Mg2CdZn2Se5 (R3m), (11-20) surface, 8.2 Å film by HLE16 -> EA 4.30 eV
AgS2Y, slab model of the (001) surface, film thickness ~12 Å, plane indexed on the ordered lattice, Te replacing the outermost S atoms by DFT-HSE06 -> EA 3.65 eV
SrCaGe (F-43m), (110) surface, 13.0 Å film by TASK -> EA 1.80 eV
orthorhombic Cd2HgTe3 (100) surface (Pmn21, No. 31), film thickness 9.2 Å by GAM -> EA 3.95 eV